Q: What does DFT-HSE06 give for the (100) face of Cs4RuO4 (I4/m) (t_film = 12.8 Å) (remark: not the ground state)?
A: The EA is 0.94 eV.

Q: What does r2SCAN+D3(BJ) give for cadmium incorporated on the copper sublattice in MgCu2SnTe4 (P-42m) (25% Cd substitution)?
A: The density of states within about 0.4 eV of the Fermi energy is 0.188 states/eV per atom.

Task: estimate the vdW-DF2 result for a neutral In vacancy in InGaBP3 (Cm) (36-atom cell, from the pure elements) (remark: doubtful: it includes the strain energy of another functional's geometry).
Answer: defect formation energy 1.32 eV

Q: What does HSE12s+SOC give for the (001) face of LaRhSi (P213) (t_film = 6.3 Å) (remark: doubtful: it includes the strain energy of another functional's geometry)?
A: The surface energy σ is 1.39 J m-2.

Task: estimate the WC result for a neutral vacant tin site (next to 1 Ge and 3 Sn) in Sn5SiGe6 (P1) (24-atom simulation cell, with respect to the elemental phases) (remark: doubtful: it includes the strain energy of another functional's geometry).
Answer: defect formation energy 1.15 eV

Task: estimate the DFT-HSE06 result for a neutral vacant lanthanum site (8-fold site) in La8AgGa2 (P-1) (simulation box of 33 atoms).
Answer: density of states within about 0.4 eV of the Fermi energy 0.867 states/eV per atom

Q: What does DFT-PBEsol give for the (110) face of Co2Pt2Cu (Imm2) (t_film = 4.3 Å)?
A: The nearest-neighbor distance averaged over all atoms is 2.456 angstrom, the vertical distance between the film's topmost and bottommost nuclei is 2.214 angstrom and the separation of the closest pair of atoms is 2.343 angstrom.

Task: estimate the r2SCAN+D3(BJ) result for ruthenium incorporated on the magnesium sublattice in magnesium germanium diarsenide (I-42d) (1 in every 10 substituted).
Answer: computed widest DOS gap near the Fermi level EF 0.558 eV and computed energy of the lowest unoccupied state relative to the highest occupied state 0.000 eV

Task: estimate the N12-SX result for the (11-20) surface of KYO2 (P63/mmc) (6.9 Å film).
Answer: computed Eg 2.86 eV

Task: estimate the TM result for BaSr5S3I6 (Cm) (remark: doubtful: it includes the strain energy of another functional's geometry).
Answer: Sr2SI2–Ba2SI2 mixing energy (R-3m endmembers as reference) 3.428 meV atom⁻¹

Task: estimate the HSE06+D3(BJ) result for a neutral Te vacancy (site 2 of 2) in Ga2TeSe (P-1) (32-atom cell, from the pure elements) (remark: doubtful: it includes the strain energy of another functional's geometry).
Answer: defect formation energy 3.33 eV

Q: What does DFT-PBEsol give for Fe5Co3PtNi (P4mm)?
A: The ΔEf is -0.02 eV/atom.